{"formula": "bare rutile TiO2(110)", "case": "ordered monolayer of the phosphonic acid C8H19O3P (R-PO(OH)2 → RPO3H* + H*, R = octyl, H* on a surface anion), 5.23 molecules per square nanometre, with 2 in the computational cell", "xc": "optB88-vdW on rev-vdW-DF2 geometries", "remark": "not checked against measurements; sensitive to the slab's thickness; not every molecule is bonded to the surface; protons moved, so the layer isn't quite the equation's product", "energy of reaction per attached molecule starting from the unfunctionalised substrate and the gas (negative if downhill) [eV]": -2.87}
{"formula": "pristine Ru(0001)", "case": "ordered monolayer of the phosphonic acid C6H7O3P (R-PO(OH)2 → RPO3* + H2, R = phenyl), 3.17 molecules per square nanometre, with 1 in the computational cell", "xc": "optB88-vdW on rev-vdW-DF2 geometries", "remark": "not checked against measurements", "energy of reaction per attached molecule starting from the unfunctionalised substrate and the gas (negative if downhill) [eV]": -2.29}